DFT results

* bare alpha-Al2O3 (0001), surface Al atom (bonded to 3 O, and to S of the adsorbate; 0.3 Å above the adsorbate-free surface's top heavy atom) beside intact adsorbed EtSH, surface coverage 0.73 nm⁻²: PBEsol ΔSCF on r²SCAN+rVV10 geometries (remark: its lab check passed, but had no case like this; its calibration, in a metal, may not carry over) core-level Al 2p3/2 binding energy (from the vacuum level of the adsorbate-free surface, calibrated to one measured line) 78.31 eV